First-principles data

| Crystal | Theory | Remark | log10 per-collision reaction probability (upper bound, 100 °C, high-pressure limit) | log10 per-collision reaction probability (upper bound, 200 °C, high-pressure limit) | log10 per-collision reaction probability (upper bound, 300 °C, high-pressure limit) | log10 per-collision reaction probability (upper bound, 400 °C, high-pressure limit) |
|---|---|---|---|---|---|---|
| vapor-phase conversion of InCl₃ to In((CH₃)₃CNH)Cl₂ by protonolysis with (CH₃)₃CNH₂ (byproduct HCl) | collision-limit rate theory on ωB97M-V//ωB97X-D3(BJ) | this method missed its lab check on rates; no saddle was found, and the real rate may be far lower; the pair may be trapped as a complex | -12.1 | -9.8 | -8.2 | -7.2 |
| gas-phase conversion of ScBr₂I to ScBrI₂ via protonolysis by HI with release of HBr | collision-limit rate theory on ωB97M-V//ωB97X-D3(BJ) | this method missed its lab check on rates; no saddle was found, and the real rate may be far lower | -1.9 | -1.5 | -1.3 | -1.1 |
| gas-phase ligand exchange between MoH(O)₂Br and BH₃ to form MoH₂(O)₂ and BH₂Br | collision-limit rate theory on ωB97M-V//ωB97X-D3(BJ) | not checked against measurements; no saddle was found, and the real rate may be far lower; the pair may be trapped as a complex | -8.5 | -6.7 | -5.5 | -4.7 |
| gas-phase ligand exchange between WOF₄ and Al(CH₃)₂Cl to form WOClF₃ and Al(CH₃)₂F | collision-limit rate theory on ωB97M-V//ωB97X-D3(BJ) | not checked against measurements; no saddle was found, and the real rate may be far lower; a second search found a slower path, over a saddle | -0.2 | -0.2 | -0.2 | -0.2 |
| gas-phase protolysis ScCp2Cl + N2H4 → Sc(NH2NH)Cp2 + HCl | collision-limit rate theory on ωB97M-V//ωB97X-D3(BJ) | this method missed its lab check on rates; no saddle was found, and the real rate may be far lower | -13.5 | -11.0 | -9.3 | -8.1 |
| the gas-phase protolysis ScBr2Cl + HCl → ScBrCl2 + HBr | collision-limit rate theory on ωB97M-V//ωB97X-D3(BJ) | this method missed its lab check on rates; no saddle was found, and the real rate may be far lower | -0.3 | -0.3 | -0.3 | -0.3 |